Computed values

r2SCAN predicts that rhombohedral CoNNi6 [R-3] has a ρ_calc of 8.68 g cm⁻³, a formation energy with respect to competing phases of 84 meV atom⁻¹, an E_coh per atom of 4.60 eV/atom and an electronic DOS g(E_F) of 0.74 per eV per atom.
r²SCAN+D4 predicts that monoclinic SbTe2 [C2/m] has a ρ_calc of 6.20 g cm⁻³ and an electronic DOS g(E_F) of 0.08 per eV per atom.
r²SCANh gives Mg11RuW12O48 [P2] (no spin) a ρ_calc of 7.10 g cm⁻³.
r2SCAN gives sulvanite-type copper vanadium telluride a ρ_calc of 6.06 g cm⁻³, a formation energy with respect to competing phases of -49 meV atom⁻¹ and an E_coh per atom of 3.48 eV/atom.
r2SCAN gives trigonal Ag2Rh3Th [P-3m1] a ρ_calc of 12.06 g cm⁻³, an E_coh per atom of 5.09 eV/atom and an electronic DOS g(E_F) of 0.604 per eV per atom.
r2SCAN predicts that rhombohedral Ag21Be3Mg8 [R3m] has a ρ_calc of 7.66 g cm⁻³, a formation energy with respect to competing phases of 91 meV atom⁻¹, an E_coh per atom of 2.70 eV/atom and an electronic DOS g(E_F) of 0.26 per eV per atom.
r²SCAN+rVV10 predicts that orthorhombic In4MnN4O [Cmc2_1] has a ρ_calc of 6.49 g cm⁻³, a formation energy with respect to competing phases of 65 meV atom⁻¹ and an E_coh per atom of 4.08 eV/atom.
r2SCAN gives orthorhombic Ge2IrNi [Pmn2_1] a ρ_calc of 11.27 g cm⁻³, a formation energy with respect to competing phases of -20 meV atom⁻¹, an E_coh per atom of 5.22 eV/atom and an electronic DOS g(E_F) of 0.16 per eV per atom.
r2SCAN predicts that hexagonal C3SnZr4 [P6_3/mmc] has a ρ_calc of 6.92 g cm⁻³, a formation energy with respect to competing phases of -1 meV atom⁻¹, an E_coh per atom of 7.07 eV/atom and an electronic DOS g(E_F) of 0.29 per eV per atom.
r2SCAN gives orthorhombic potassium orthovanadate [Pnma] a ρ_calc of 2.77 g cm⁻³, a formation energy with respect to competing phases of -149 meV atom⁻¹ and an E_coh per atom of 4.70 eV/atom.
r²SCAN+U predicts that tetragonal AtCuMn14S14 [I-4] has a ρ_calc of 3.65 g cm⁻³.
r2SCAN gives CoGe2 [I4/mcm] a ρ_calc of 8.25 g cm⁻³, a formation energy with respect to competing phases of 130 meV atom⁻¹, an E_coh per atom of 4.10 eV/atom and an electronic DOS g(E_F) of 0.36 per eV per atom. When CoGe2 (face-centered orthorhombic) is measured, the density is 7.5 g/cm³.
r²SCAN+rVV10 predicts that CuMg2InSe4 [Cm] has a ρ_calc of 4.48 g cm⁻³, a formation energy with respect to competing phases of 45 meV atom⁻¹ and an E_coh per atom of 3.61 eV/atom.
r2SCAN predicts that orthorhombic zinc hydroxyfluoride [Pnma] has a ρ_calc of 4.54 g cm⁻³, a formation energy with respect to competing phases of -28 meV atom⁻¹ and an E_coh per atom of 3.70 eV/atom.
r2SCAN predicts that tetragonal HfO12Pb4Ti3 [I4mm] has a ρ_calc of 8.40 g cm⁻³, a formation energy with respect to competing phases of 14 meV atom⁻¹ and an E_coh per atom of 5.88 eV/atom.
r²SCAN+U predicts that rhombohedral CsF3V [R-3m] has a ρ_calc of 4.66 g cm⁻³ and a formation energy with respect to competing phases of 7 meV atom⁻¹.
PBEsol gives stannite-type Cu2HgSiTe4 a ρ_calc of 6.59 g cm⁻³, a formation energy with respect to competing phases of 3 meV atom⁻¹ and an electronic DOS g(E_F) of 0.01 per eV per atom. Experimentally, Cu2HgSiTe4 (I-42m) has a density of 6.551 g/cm³ (stannite, 300 K, X-ray).
r2SCAN predicts that hexagonal B2Nd3Ni7 [P6_3/mmc] has a ρ_calc of 8.67 g cm⁻³, a formation energy with respect to competing phases of 18 meV atom⁻¹ and an electronic DOS g(E_F) of 0.45 per eV per atom.
PBE0 gives monoclinic CuMo11O48Ta12 [C2] a ρ_calc of 7.96 g cm⁻³ and a formation energy with respect to competing phases of 55 meV atom⁻¹.
r2SCAN gives tetragonal magnesium sulfide [P4mm] (spin-restricted) a ρ_calc of 2.58 g cm⁻³ and an E_coh per atom of 3.97 eV/atom. As measured, MgS (Fm-3m) has a cohesive energy of 185 kcal/mol, or 4.01 eV per atom (298 K). As measured, MgS (cubic, Fm-3m) has a density of 2.68 g/cm³ (theoretical density).
BEEF-vdW gives orthorhombic NiPd2Y7 [Cmc2_1] a ρ_calc of 5.54 g cm⁻³, a formation energy with respect to competing phases of 13 meV atom⁻¹ and an electronic DOS g(E_F) of 1.47 per eV per atom.
PBEsol gives trigonal AlCuLi [P3m1] a ρ_calc of 4.16 g cm⁻³, a formation energy with respect to competing phases of -1 meV atom⁻¹ and an electronic DOS g(E_F) of 0.22 per eV per atom.
r2SCAN gives TiNi2Cu [P63/mmc] a ρ_calc of 7.87 g cm⁻³, a formation energy with respect to competing phases of 358 meV atom⁻¹, an E_coh per atom of 4.46 eV/atom and an electronic DOS g(E_F) of 0.77 per eV per atom.
r2SCAN gives hexagonal BBaBe3 [P6_3/mmc] a ρ_calc of 3.57 g cm⁻³, a formation energy with respect to competing phases of 259 meV atom⁻¹, an E_coh per atom of 3.78 eV/atom and an electronic DOS g(E_F) of 0.38 per eV per atom.